DFT results

ωB97X-D3(BJ) predicts that the gas-phase reaction PtF₆ + PH₃ → Pt(PH₂)F₅ + HF (remark: a species has a lower, rearranged form; a species is a high-lying triplet, not what would really form) has a length of the newly formed Pt–P bond in the first product of 2.29 Å, a MBO of the newly formed Pt–P bond in product 1 of 0.82 and a partial atomic charge (Hirshfeld) on Pt in product 1 of 0.81 e.